- ordered CsSn0.5Ge0.5Br3 (P4/mmm, No. 123), strained +2.25% in shear between [100] and [001]: MACE-MPA-0 (machine-learned potential) strain-induced change in total energy -3.297 meV per atom, shear stress τ 0.151 GPa
- Mg4O8SnZr (P2/m, No. 10), (001) plane strained biaxially by +4.5%: MACE-MPA-0+D3(BJ) (machine-learned potential) strain-induced change in total energy 30.18 meV per atom, mean in-plane stress σ_∥ (positive = tensile) 6.482 GPa